We ran BEEF-vdW on orthorhombic RhNi3Ag2 [Amm2] and found that its density of states within about 0.2 eV of the Fermi energy is 1.353 states/eV per atom, its spin polarization near the Fermi level is -67.06 % and its maximum local spin moment is 0.656 μ_B.

We ran PBEsol+DMFT on tetragonal SrPd2SnP [I4mm] ((001) plane strained biaxially by +1.2%) and found that its largest local d moment surviving at long times in the paramagnet is 0.016 μ_B, its largest unscreened (instantaneous) d-shell local moment is 0.675 μ_B and its quasiparticle mass renormalization is 1.012.

When Sc4PtCo2Ga [R-3m] is calculated with PBEsol+DMFT, the largest local d moment surviving at long times in the paramagnet is 0.677 μ_B, the largest unscreened (instantaneous) d-shell local moment is 1.554 μ_B and the quasiparticle mass renormalization is 2.040.

We ran LDA on Ti6CSe2 [C2/m] (remark: doubtful: it includes the strain energy of another functional's geometry) and found that its ΔE_f is -0.9 eV per atom.